First-principles data

| Formula | Space group | System | Theory | Remark | Result |
|---|---|---|---|---|---|
| TaHfN$_{2}$ | P-6m2, #187 | - | r2SCAN meta-GGA | - | density of states within about 0.4 eV of the Fermi level 0.334 states/eV per atom |
| NiCoSi$_{4}$ | Imma, #74 | neutral Co-on-Ni antisite defect (Co$_\text{Ni}$) (site 1 of 2), supercell size: 24 atoms | DFT-LDA | - | density of states within about 0.4 eV of the Fermi level 0.244 states/eV per atom |
| HfTi3N4 | C2/m | O substituting for N (next to 2 Hf and 4 Ti), 12.5% O | DFT (PBEsol) | - | density of states within about 0.4 eV of the Fermi level 0.380 states/eV per atom |
| CuTa | R-3m, #166 | neutral interstitial H atom (H$_\text{i}$), supercell size: 32 atoms | AM05 | - | density of states within about 0.4 eV of the Fermi level 0.718 states/eV per atom |
| GaAlB$_{3}$N$_{2}$P$_{3}$ | Cm, #8 | - | DFT-LDA | - | density of states within about 0.4 eV of the Fermi level 0.125 states/eV per atom |
| Nb$_{2}$PbSrO$_{6}$ | Fm-3m, #225 | Sb incorporated on the Pb sublattice (Sb$_\text{Pb}$), site fraction 1/4 | rSCAN | doubtful: the cell's symmetry or starting geometry may have kept it from a lower structure | density of states within about 0.4 eV of the Fermi level 0.360 states/eV per atom |
| Ti$_{2}$Zr | P6/mmm, #191 | - | r2SCAN meta-GGA | - | density of states within about 0.4 eV of the Fermi level 0.973 states/eV per atom |
| TaNbP2 | P-6m2 | - | LAK | - | density of states within about 0.4 eV of the Fermi level 0.499 states/eV per atom |
| NbTaTi$_{2}$Si$_{8}$ | Cm, #8 | neutral Nb-on-Ti antisite defect (Nb$_\text{Ti}$), supercell size: 24 atoms | DFT (PBEsol) | - | density of states within about 0.4 eV of the Fermi level 0.415 states/eV per atom |
| Ru$_{2}$ThB$_{2}$ | Fddd, #70 | - | r2SCAN meta-GGA | - | density of states within about 0.4 eV of the Fermi level 0.319 states/eV per atom |
| AlIn$_{2}$NAs$_{2}$ | Imm2, #44 | neutral N vacancy (V$_\text{N}$), supercell size: 30 atoms | r2SCAN meta-GGA | - | density of states within about 0.4 eV of the Fermi level 0.128 states/eV per atom |
| Pt5InPb | P4/mmm | neutral In-on-Pt antisite (12-fold site), 28-atom cell | r2SCAN meta-GGA | - | density of states within about 0.4 eV of the Fermi level 0.377 states/eV per atom |
| Zr2TiPdSi4 | Pm | Ge substituting for Si (next to 2 Pd, 5 Si, 2 Ti and 3 Zr), 25% Ge | AM05 | - | density of states within about 0.4 eV of the Fermi level 0.449 states/eV per atom |
| NbSe2 | P63/mmc | neutral Nb vacancy, 24-atom cell | optB86b-vdW | - | density of states within about 0.4 eV of the Fermi level 0.607 states/eV per atom |
| SiC | I4/mmm, #139 | B incorporated on the C sublattice (B$_\text{C}$), 1-in-16 doping, with +2% equibiaxial strain parallel to (001) | DFT-LDA | - | density of states within about 0.4 eV of the Fermi level 0.170 states/eV per atom |
| Li3Ag | Pm-3m | - | DFT (PBEsol) | doubtful | density of states within about 0.4 eV of the Fermi level 0.390 states/eV per atom |
| Fe | Fm-3m, #225 | neutral interstitial H atom (H$_\text{i}$), supercell size: 27 atoms | DFT (PBEsol) | - | density of states within about 0.4 eV of the Fermi level 1.558 states/eV per atom; spin polarisation near the Fermi level -0.04 %; net spin moment of the cell 0.102 μB; largest spin moment on one atom 0.124 μB |
| FeB-type LaSi | Pnma | - | DFT (PBE) | - | density of states within about 0.4 eV of the Fermi level 0.815 states/eV per atom |
| TaSi$_{3}$C$_{2}$Ge$_{2}$ | Pm, #6 | neutral C vacancy (V$_\text{C}$) (3-fold site), supercell size: 32 atoms | DFT (PBE) | - | density of states within about 0.4 eV of the Fermi level 0.248 states/eV per atom |
| SnAlCuO$_{4}$ | Imma, #74 | neutral Cu interstitial (Cu$_\text{i}$), supercell size: 28 atoms | r2SCAN meta-GGA | doubtful | density of states within about 0.4 eV of the Fermi level 0.160 states/eV per atom; spin polarisation near the Fermi level -58.88 % |
| CuC$_{2}$N$_{2}$S$_{2}$ | - | Li incorporated on the Cu sublattice (Li$_\text{Cu}$) in a sheet, site fraction 1/5 | r2SCAN meta-GGA | - | density of states within about 0.4 eV of the Fermi level 0.257 states/eV per atom |
| BiAu$_{2}$In | P-6m2, #187 | Ag incorporated on the In sublattice (Ag$_\text{In}$), Ag doping level: 25% | SCAN | - | density of states within about 0.4 eV of the Fermi level 0.344 states/eV per atom |
| Zr$_{4}$C$_{3}$N | Pm-3m, #221 | - | DFT (PBE) | - | density of states within about 0.4 eV of the Fermi level 0.215 states/eV per atom |
| Co$_{2}$ICl$_{3}$ | - | 2D sheet | optB86b-vdW | - | density of states within about 0.4 eV of the Fermi level 0.884 states/eV per atom; spin polarisation near the Fermi level -73.08 %; largest spin moment on one atom 2.442 μB |
| In$_{2}$AgNa$_{3}$ | Fd-3m, #227 | - | DFT (PBE) | - | density of states within about 0.4 eV of the Fermi level 0.337 states/eV per atom |
| AuMn$_{3}$La$_{2}$Si$_{4}$ | C222, #21 | Zn incorporated on the Mn sublattice (Zn$_\text{Mn}$) (site 3 of 3), site fraction 1/9 | r2SCAN meta-GGA | - | density of states within about 0.4 eV of the Fermi level 0.476 states/eV per atom; spin polarisation near the Fermi level -8.24 %; net spin moment of the cell 22.83 μB; largest spin moment on one atom 3.487 μB |
| CSi$_{3}$ | P3m1, #156 | As incorporated on the C sublattice (As$_\text{C}$) (site 1 of 2), site fraction 1/8 | DFT (PBE) | - | density of states within about 0.4 eV of the Fermi level 0.160 states/eV per atom |
| G-phase Al$_{12}$Mn | - | - | TPSS | - | density of states within about 0.4 eV of the Fermi level 0.293 states/eV per atom |
| TaSTe | I-4m2, #119 | - | AM05 | doubtful | density of states within about 0.4 eV of the Fermi level 0.623 states/eV per atom |
| GeSi3C3Sn | P3m1 | - | r2SCAN meta-GGA | - | density of states within about 0.4 eV of the Fermi level 0.126 states/eV per atom |
| PdPb2 | I4/mcm | Ag substituting for Pd, 1 in 8 | r2SCAN meta-GGA | - | density of states within about 0.4 eV of the Fermi level 0.443 states/eV per atom |
| Ag$_{7}$Li | Fm-3m, #225 | Mg incorporated on the Ag sublattice (Mg$_\text{Ag}$) (next to 12 Ag), site fraction 1/28 | DFT (PBEsol) | - | density of states within about 0.4 eV of the Fermi level 0.280 states/eV per atom |